Simulation summary

## CdV2Sc2Mg [Cmmm, No. 65]
PET-OMat-S (machine-learned potential) results
G_VRH: 37.24 GPa
E_VRH: 91.35 GPa
Poisson's ratio νH in the Hill approximation: 0.227
polycrystalline longitudinal sound velocity: 4.787 km s⁻¹
shear sound speed (polycrystalline): 2.846 km s⁻¹
Debye temperature derived from elastic moduli: 346.9 K

## ScY2LaO6 [R3, No. 146], Zr at the Y position (site 2 of 2), 1 in every 6 substituted
MACE-MPA-0 (machine-learned potential) results
energy of substitution: 0.47 eV

## ordered Ta0.75Nb0.25S2, As at the S position (next to 1 Nb and 2 Ta) in a sheet, 1 in every 24 substituted
DFT (PBEsol) results
energy of substitution: 2.24 eV

## Al3InSc2N6 (10-10) surface [P31m, No. 157], 9.8 Å thick film
PET-OMat-S (machine-learned potential) results
E_surf: 1.32 J/m²

## InBP2 (11-20) surface [R3m, No. 160], 7.3 Å thick film
optB88-vdW results
VBM depth below vacuum: 5.22 eV

## GaInPt (110) surface [F-43m, No. 216], 6.6 Å thick film
WC results
remark: doubtful: it includes the strain energy of another functional's geometry
E_surf: 1.07 J/m²

## NbTaGeSe [P1, No. 1]
WC results
cell volume per atom: 17.6 A^3/atom

## Cd3F2Br4 [I4/mmm, No. 139]
HSE06@PBE results
computed band gap: 2.99 eV

## ordered Ga0.5Al0.5N (11-20) surface [P3m1, No. 156], 4.7 Å thick film
DFT (PBEsol) results
VBM depth below vacuum: 5.52 eV

## Na2HgO2 [I4/mmm], (110) surface, 7.4 Å film
DFT (PBE) results
VBM depth below vacuum: 4.78 eV

## α-silver(II) fluoride
rev-vdW-DF2 results
formation enthalpy: -1.20 eV/atom
observed: formation enthalpy -365.44 kJ/mol

## Ga6Te2Se3S, 2D form
DFT (PBEsol) results
remark: doubtful: it includes the strain energy of another functional's geometry
mixing enthalpy ΔH_mix with respect to Ga3TeSe2 and Ga3TeS2 in the same 2D structure: 0.909 meV/atom

## Sc2GaN3 [I4/mmm], (001) surface, 6.6 Å film
DFT (PBEsol) results
mean nearest-neighbour (NN) spacing: 2.098 Å
vertical distance between the film's topmost and bottommost nuclei: 4.232 Å
smallest interatomic separation: 2.080 Å

## m-hafnium oxide (001) surface, 13.2 Å thick film
DFT (PBE) results
mean nearest-neighbour (NN) spacing: 2.029 Å
vertical distance between the film's topmost and bottommost nuclei: 12.70 Å
smallest interatomic separation: 1.972 Å

## Fe3Ge2 (11-20) surface [P-6m2, No. 187], 7.9 Å thick film
DFT (PBEsol) results
E_vac − EF: 4.79 eV

## BaClBr (100) surface [P4/nmm, No. 129], 7.4 Å thick film
DFT (PBE) results
computed smallest direct gap: 4.773 eV

## HgCaGeSb2 [P-6m2, No. 187]
DFT-LDA results
DOS near EF (about ±0.4 eV): 0.531 states/eV per atom

## Zr3CN2 (10-10) surface [P-3m1, No. 164], 5.6 Å thick film
DFT (PBEsol) results
E_surf: 2.97 J/m²

## VAsBr [P3m1, No. 156]
PBE+D3(BJ) results
DOS near EF (about ±0.2 eV): 0.711 states/eV per atom
average electron speed at the Fermi level: 2.078 10⁵ m/s
DOS spin polarization near EF: 27.00 %
maximum spin magnetic moment on a single atom: 0.714 μB

## 2H-silicon carbide, neutral vacancy on the C sublattice, +1.5% biaxial (0001) strain, 36-atom supercell, C-rich conditions
PET-OMAD-S (machine-learned potential) results
E_f: 3.48 eV

## CoMnV2 (110) surface [P4/mmm, No. 123], 4.0 Å thick film
DFT (PBEsol) results
mean nearest-neighbour (NN) spacing: 2.310 Å
vertical distance between the film's topmost and bottommost nuclei: 2.021 Å
smallest interatomic separation: 2.303 Å

## HfRh3 [Pm-3m], (111) surface, 9.1 Å film
SevenNet-0 (machine-learned potential) results
E_surf: 1.76 J/m²

## ordered In0.5Ga0.5As (100) surface [Pmn21, No. 31], 16.5 Å thick film
DFT (r2SCAN) results
VBM depth below vacuum: 5.11 eV

## Zr2CoP [P21/m], (010) surface, 7.3 Å film
DFT (PBE) results
DOS near EF (about ±0.2 eV): 0.896 states/eV per atom

## K2ClI [R-3m], (11-20) surface, 9.1 Å film
HSE06@PBE results
computed smallest direct gap: 4.699 eV

## WTaO4 [I41md, No. 109]
DFT (PBEsol) results
computed band gap: 0.00 eV

## Cu4Co (100) surface [C2/m, No. 12], 3.7 Å thick film
WC results
net magnetic moment μ: 0.36 Bohr magnetons per atom

## Hf2TiC3 [Immm]
DFT (r2SCAN) results
computed band gap: 0.00 eV

## VTiO4 [P-421m, No. 113], neutral vacancy on the O sublattice (next to 2 Ti and 1 V), 24-atom supercell
DFT (PBEsol) results
DOS near EF (about ±0.4 eV): 0.400 states/eV per atom
DOS spin polarization near EF: 77.13 %
total spin moment ms of the cell: 5.995 μB
maximum spin magnetic moment on a single atom: 1.362 μB

## WMoSi4 [Cmme]
DFT (PBEsol) results
cell length a: 4.522 Å
lattice constant b: 7.820 Å
c: 9.050 Å
mass per unit volume: 8.138 g/cm^3
mean nearest-neighbour (NN) spacing: 2.589 Å
smallest interatomic separation: 2.580 Å

## Al4Cu, film, in (001) orientation,, t_film ≈ 12 Å, surface ∥ parent {311}_cubic
DFT (PBE) results
cell length a: 2.836 Å
lattice constant b: 9.197 Å
mean nearest-neighbour (NN) spacing: 2.645 Å
vertical height h between the lowest and highest atoms: 10.32 Å

## Ga8Se5Te2S, 2D form
PBEsol+D3(BJ) results
remark: doubtful: it includes the strain energy of another functional's geometry
mixing enthalpy ΔH_mix with respect to Ga8Se5S3 and Ga8Se5Te3 in the same 2D structure: 3.782 meV/atom